Computed values

Task: estimate the B3LYP-D4/C-PCM result for the first transition state in the aqueous cleavage of the Si-O bond of Si(CH3)2(OH)-OSiH3 (a cluster model of a low-k organosilicate) by water (helped by NH3) (3 further explicit waters, etchant at 1 mol/L, associative path; at this point: Si-O forms and H transfer).
Answer: silicon–oxygen separation along the bond to the leaving group 1.781 Å, imaginary frequency (absolute value) 866 cm-1, Si-O distance (forming bond) 2.051 Å and angle of the bond being formed to the leaving-group bond 171 deg

Task: estimate the ωB97M-V//ωB97X-D3(BJ) result for the gas-phase protolysis TaH(NH2)2Cp2 + NH3 → Ta(NH2)3Cp2 + H2 (remark: this method missed its lab check on transition metals' reaction enthalpies).
Answer: ΔHr(T = 298 K) -4.7 kJ/mol, molar Gibbs energy change on reaction at 100 °C and a pressure of 1 bar 1.5 kJ/mol, molar Gibbs energy change on reaction at 200 °C and a pressure of 1 bar 2.5 kJ/mol, molar Gibbs energy change on reaction at 300 °C and a pressure of 1 bar 3.1 kJ/mol and molar Gibbs energy change on reaction at 400 °C and a pressure of 1 bar 3.2 kJ/mol

Q: What does r2SCAN meta-GGA give for the (10-14) surface of AlN (space group P63mc) (wurtzite structure, 18.1 Å slab, relaxed in the 1×1 cell, cut between atomic planes 0.38 Å apart, with Al outermost on both sides, on one of the slab's two faces, for the Al atom 1.30 Å below the outermost atom) (remark: the clean faces are a reconstruction, which may need heat to form; may depend on the slab's thickness)?
A: The atomic displacement along the outward surface normal from the bulk-truncated position is -0.05 Å, the in-plane displacement from the bulk position is 0.05 Å, the net Bader charge is 2.23 e, the d_min(Al-N) is 1.774 Å and the magnetic moment on the atom is 0.03 μ_B.

Task: estimate the r2SCAN meta-GGA result for zinc-site gold in ZnO (defect charge +1, Au relaxes away from the ideal site) (remark: sensitive to a small gap between the defect's levels).
Answer: Au–O stretching force constant for the 2 nearest O atoms among the neighbors of Au and of its initial site 13.8 eV/Å² and Au–O bond-stretching force constant (3rd to 4th closest O atoms among the neighbours of Au and of its original site) 1.5 eV/Å²